First-principles data

the gas-phase ion-pair formation e⁻ + BCl2(PH3) → BCl(PH3)⁺ + Cl⁻ + e⁻ by ωB97M-V//ωB97X-D3(BJ) (remark: not checked against measurements) => 0 K thermochemical threshold energy 7.72 eV
the gas-phase dissociative electron attachment e⁻ + AlH(NHMe) → AlH + NHMe⁻ by PBE0-D3(BJ)//ωB97X-D3(BJ) (remark: not checked against measurements) => 0 K thermochemical threshold energy 2.52 eV
the gas-phase dissociative electron attachment e⁻ + ZnCl(NEtMe) → Zn(NEtMe) + Cl⁻ by B2GP-PLYP-D3(BJ)//ωB97X-D3(BJ) (remark: not checked against measurements) => 0 K thermochemical threshold energy 1.06 eV
gas-phase DEA process e⁻ + Cr(OH) → Cr + OH⁻ by B2GP-PLYP-D3(BJ)//ωB97X-D3(BJ) (remark: not checked against measurements) => 0 K thermochemical threshold energy 1.81 eV